DFT results

cesium metaborate in R-3c, (10-11) surface / DFT-r2SCAN / surface energy 0.2 J/m²
Ni8Si in I4/mmm, (211) surface / DFT-r2SCAN / surface energy 2.4 J/m²
ScWOs in Imma, (110) surface / DFT-r2SCAN / surface energy 2.7 J/m²
KSr7Bi3Te3 in R3, (4-3-11) surface / r²SCAN+rVV10 / surface energy 0.6 J/m²
Ca2NiAu in P-1, (100) surface, spin-unpolarized / DFT-r2SCAN / surface energy 0.7 J/m²
B4AsP3 in Pmn2_1, (120) surface / DFT-r2SCAN / surface energy 1.6 J/m²
NbGe2 in P6222, (11-21) surface / r²SCAN+rVV10 / surface energy 1.8 J/m²
Mg9In14GeS32 in P1, (001) surface / DFT-r2SCAN / surface energy 0.4 J/m²
TiNiZn2 in F-43m, (110) surface, spin-unpolarized / DFT-r2SCAN / surface energy 1.8 J/m²
In2SnO5 in Pnma, (011) surface / DFT-r2SCAN / surface energy 1.2 J/m²
Bi2O2(SO4) in C2/c, (31-1) surface / DFT-r2SCAN / surface energy 0.5 J/m²
Cs3SbO in P-4m2, (201) surface / r²SCAN+rVV10 (remark: perhaps lowered by a distortion) / surface energy 0.3 J/m²
ScNb2O6 in P2_1/c, (10-1) surface / DFT-r2SCAN / surface energy 1.0 J/m²
(C16H17ONSe)(C16H17O2N) in P1, (010) surface / r²SCAN+D4 / surface energy 0.1 J/m²
ordered NaAgGa0.25Al1.75O4 in P1, (10-1) surface / DFT-r2SCAN / surface energy 1.3 J/m²
W2TeSe3 in R3m, (10-17) surface / r²SCAN+rVV10 (remark: may be polar) / surface energy 0.7 J/m²